Crystal; Case; Theory; Remark; Result
gaseous CH2CCHNCH2; 10 Pa in 100 Pa of N2; unimolecular rate theory on PBE0-D3(BJ); "the same calculation in ωB97M-V missed its lab check on main-group rates; faster routes may be missing"; "common logarithm of the upper bound to the total one-step unimolecular thermal decomposition rate in s⁻¹ at 100 °C -18.9; common logarithm of the upper bound to the total one-step unimolecular thermal decomposition rate in s⁻¹ at 200 °C -11.2; common logarithm of the upper bound to the total one-step unimolecular thermal decomposition rate in s⁻¹ at 300 °C -6.3; common logarithm of the upper bound to the total one-step unimolecular thermal decomposition rate in s⁻¹ at 400 °C -3.1; temperature at which the upper bound on the total single-step unimolecular decomposition rate constant reaches 0.01 s⁻¹ 445 °C"
gaseous Ru(Me-amd)2(CO)2; 10 Pa in 100 Pa of N2, Me-amd: N,N'-dimethylacetamidinate; unimolecular rate theory on CCSD(T)//PBE0-D3(BJ); the same calculation in ωB97M-V missed its lab check on main-group rates; "common logarithm of the upper bound to the total one-step unimolecular thermal decomposition rate in s⁻¹ at 100 °C -5.6; common logarithm of the upper bound to the total one-step unimolecular thermal decomposition rate in s⁻¹ at 200 °C -0.5; common logarithm of the upper bound to the total one-step unimolecular thermal decomposition rate in s⁻¹ at 300 °C 2.7; common logarithm of the upper bound to the total one-step unimolecular thermal decomposition rate in s⁻¹ at 400 °C 5.0"